DFT results

ωB97M-V//ωB97X-D3(BJ) run on gaseous Ir(EtCp)(CO)2, name: dicarbonyl(ethylcyclopentadienyl)iridium finished: change in the cation's energy on relaxing from the neutral's geometry = -0.31 eV
ωB97M-V//ωB97X-D3(BJ) run on gaseous NF, name: nitrogen monofluoride finished: change in the cation's energy on relaxing from the neutral's geometry = -0.51 eV